formula & case & functional & remark & result \\
\hline
surface-fluorinated bixbyite In$_{2}$O$_{3}$(111) (3.4 × 10¹⁴ bridging F/cm²) after HF uptake of 3.4 × 10¹⁴ cm⁻² & reaction HF(g) → HF(surface, split or whole), 1.78 nm² supercell & rev-vdW-DF2//r²SCAN+rVV10 & not checked against measurements; a rebuilt layer, which a real surface needn't reach & mean energy change of the reaction on going from zero to this coverage -1.09 eV; average reaction energy from 2.3 per nm² to this coverage -1.12 eV \\
Ru(0001) slab, initially bare, with O surface coverage of 4.0 atoms per square nanometre & reaction H2O(g) → O(surface) + H2(g), 0.76 nm² supercell & r²SCAN+rVV10 & this method missed its lab check & mean energy change of the reaction on going from zero to this coverage -0.80 eV \\
(101) surface of α-cristobalite SiO$_{2}$ with 4.9 single silanols per nm², after replacing 2.5 OH per nm² with Cl & reaction OH(surface) + HCl(g) → Cl(surface) + H2O(g), 1.63 nm² supercell & r²SCAN+rVV10 & not checked against measurements & mean energy change of the reaction on going from zero to this coverage 0.18 eV; average reaction energy from 1.2 per nm² to this coverage 0.18 eV \\
Cu(111) slab, initially bare, with I surface coverage of 1.5 atoms per square nanometre & reaction 1/2 I2(g) → I(surface), 0.66 nm² supercell & rev-vdW-DF2//r²SCAN+rVV10 & r2SCAN+rVV10 missed its lab check & mean energy change of the reaction on going from zero to this coverage -1.70 eV \\
rearranged form of bare monoclinic HfO2(001), after replacing 2.8 O per nm² by S & reaction O(surface) + 1/2 S2(g) → S(surface) + 1/2 O2(g), 1.05 nm² supercell & r²SCAN+rVV10 & not checked against measurements & mean energy change of the reaction on going from zero to this coverage 1.39 eV \\
initially clean anatase TiO$_{2}$(101) after substitution of 2.6 O atoms per nm², each by 2 Cl & reaction O(surface) + 2 HCl(g) → 2 Cl(surface) + H2O(g), 1.16 nm² supercell & r²SCAN+rVV10 & not checked against measurements & mean energy change of the reaction on going from zero to this coverage -1.06 eV; average reaction energy from 1.7 per nm² to this coverage -1.13 eV \\
Mo(110) slab, initially bare, with F surface coverage of 21.5 atoms per square nanometre & reaction 1/2 F2(g) → F(surface), 0.84 nm² supercell & r²SCAN+rVV10 & this method missed its lab check; a rebuilt layer, which a real surface needn't reach & mean energy change of the reaction on going from zero to this coverage -3.85 eV; average reaction energy from 14.3 per nm² to this coverage -2.99 eV \\
Ir(111) slab, initially bare, with F surface coverage of 3.9 atoms per square nanometre & reaction HF(g) → F(surface) + 1/2 H2(g), 0.76 nm² supercell & rev-vdW-DF2//r²SCAN+rVV10 & r2SCAN+rVV10 missed its lab check & mean energy change of the reaction on going from zero to this coverage 0.27 eV \\
W(110) slab, initially bare, with O surface coverage of 1.2 atoms per square nanometre & reaction 1/2 O2(g) → O(surface), 0.85 nm² supercell & rev-vdW-DF2//r²SCAN+rVV10 & r2SCAN+rVV10 missed its lab check & mean energy change of the reaction on going from zero to this coverage -4.31 eV \\
initially bare Si0.5Ge0.5(100), with buckled dimers (p(2×2)), after adsorbing 3.3 Br per nm² & reaction HBr(g) → Br(surface) + 1/2 H2(g), 1.23 nm² supercell & HSE06//r²SCAN+rVV10 & r2SCAN+rVV10 missed its lab check on metals; one random arrangement of the alloy & mean energy change of the reaction on going from zero to this coverage -1.52 eV \\
rearranged form of bare β-Si3N4(0001), after replacing 2 N by 3 O at 5.3 places per nm² & reaction 2 N(surface) + 3 H2O(g) → 3 O(surface) + 2 NH3(g), 1.50 nm² supercell & rev-vdW-DF2//r²SCAN+rVV10 & not checked against measurements; a rebuilt layer, which a real surface needn't reach; its edge-sharing tetrahedra may be unusually reactive; the slab may be too thin & mean energy change of the reaction on going from zero to this coverage -4.81 eV; average reaction energy from 4.0 per nm² to this coverage -3.92 eV \\
hydroxylated (0001) surface of α-Al$_{2}$O$_{3}$, carrying 15.3 bridging OH per nm², with 2.9 HCl per nm² adsorbed & reaction HCl(g) → HCl(surface, split or whole), 1.37 nm² supercell & r²SCAN+rVV10 & not checked against measurements & mean energy change of the reaction on going from zero to this coverage -0.79 eV; average reaction energy from 1.5 per nm² to this coverage -0.65 eV \\
GaN(0001) surface with 3/4 ML NH$_{2}$ and 1/4 ML NH$_{3}$ atop Ga, after substitution of F for 1.0 NH$_{2}$ per nm² & reaction NH2(surface) + 1/2 F2(g) → F(surface) + 1/2 N2(g) + H2(g), 1.05 nm² supercell & RPBE//r²SCAN+rVV10 & not checked against measurements; the polar slab has an unscreened field & mean energy change of the reaction on going from zero to this coverage -3.43 eV \\
NiAl(110) surface carrying 4.3 adsorbed chlorine atoms per nm², with no adsorbates beforehand & reaction Cl(g) → Cl(surface), 0.92 nm² supercell & RPBE//r²SCAN+rVV10 & r2SCAN+rVV10 missed its lab check & mean energy change of the reaction on going from zero to this coverage -2.78 eV \\
hydroxyl-terminated cubic bixbyite Y$_{2}$O$_{3}$(111) carrying 3.1 bridging OH groups per nm², after 1.0 OH groups per nm² were each replaced by one Cl & reaction OH(surface) + HCl(g) → Cl(surface) + H2O(g), 1.94 nm² supercell & RPA@PBEsol//r²SCAN+rVV10 & not checked against measurements & mean energy change of the reaction on going from zero to this coverage -1.04 eV \\
RuAl(110) surface carrying 8.0 adsorbed fluorine atoms per nm², with no adsorbates beforehand & reaction 1/2 F2(g) → F(surface), 1.00 nm² supercell & r²SCAN+rVV10 & this method missed its lab check; a rebuilt layer, which a real surface needn't reach; r2SCAN+rVV10's magnetism here may be an artefact & mean energy change of the reaction on going from zero to this coverage -4.26 eV; average reaction energy from 4.0 per nm² to this coverage -4.54 eV \\
initially bare TiN(100), after adsorbing 16.8 Br per nm² & reaction 1/2 Br2(g) → Br(surface), 0.71 nm² cell & r²SCAN+rVV10 & not checked against measurements; a rebuilt layer, which a real surface needn't reach; the slab may be too thin & mean energy change of the reaction on going from zero to this coverage -1.21 eV; average reaction energy from 11.2 per nm² to this coverage -0.43 eV \\
4H-SiC(0001), with one H on each top Si atom, after adsorbing 4.1 H per nm² & reaction 1/2 H2(g) → H(surface), 0.98 nm² cell & HSE06//r²SCAN+rVV10 & r2SCAN+rVV10 missed its lab check on metals; a rebuilt layer, which a real surface needn't reach; on the hexagonally stacked one of this polytype's two terraces & mean energy change of the reaction on going from zero to this coverage 0.41 eV; average reaction energy from 2.0 per nm² to this coverage 0.12 eV \\
Rh(100) slab, initially bare, with O surface coverage of 20.9 atoms per square nanometre & reaction H2O(g) → O(surface) + H2(g), 1.15 nm² supercell & rev-vdW-DF2//r²SCAN+rVV10 & r2SCAN+rVV10 missed its lab check; a rebuilt layer, which a real surface needn't reach; its electronic state is in doubt; r2SCAN+rVV10's magnetism here may be an artefact; this coverage is unstable against its neighbours, or a lower structure was missed & mean energy change of the reaction on going from zero to this coverage 1.00 eV \\
Al(110) slab, initially bare, with F surface coverage of 4.4 atoms per square nanometre & reaction F(g) → F(surface), 0.90 nm² supercell & rev-vdW-DF2//r²SCAN+rVV10 & r2SCAN+rVV10 missed its lab check; a rebuilt layer, which a real surface needn't reach & mean energy change of the reaction on going from zero to this coverage -5.69 eV \\
AlN(10-10), with one NH2 on each top Al and one H on each top N, after replacing 2.2 NH2 per nm² by Cl & reaction NH2(surface) + HCl(g) → Cl(surface) + NH3(g), 0.93 nm² supercell & rev-vdW-DF2//r²SCAN+rVV10 & not checked against measurements & mean energy change of the reaction on going from zero to this coverage -0.98 eV; average reaction energy from 1.1 per nm² to this coverage -0.98 eV \\
initially bare Ag(111), after adsorbing 4.6 I per nm² & reaction 1/2 I2(g) → I(surface), 0.86 nm² cell & RPBE//r²SCAN+rVV10 & r2SCAN+rVV10 missed its lab check & mean energy change of the reaction on going from zero to this coverage -0.99 eV; average reaction energy from 3.5 per nm² to this coverage -0.91 eV \\
initially clean NiSi(010) (Pnma setting, b the shortest axis) after adsorption of 0.9 I/nm² & reaction HI(g) → I(surface) + 1/2 H2(g), 1.13 nm² supercell & rev-vdW-DF2//r²SCAN+rVV10 & not checked against measurements; the starting surface has a lower form & mean energy change of the reaction on going from zero to this coverage -1.60 eV \\
Si(100)-p(2×2) + 8.5 Br/nm², adsorbed on the bare buckled-dimer surface & reaction Br(g) → Br(surface), 1.18 nm² supercell & r²SCAN+rVV10 & this method missed its lab check on metals; a rebuilt layer, which a real surface needn't reach & mean energy change of the reaction on going from zero to this coverage -3.18 eV \\